DFT results

When the (11-20) surface of MgAl3 (P3m1) is calculated with r²SCAN, the vacuum work function is 4.18 eV.
When the (10-14) surface of IrAlSi6 (R-3m) is calculated with r²SCAN, the vacuum work function is 4.44 eV.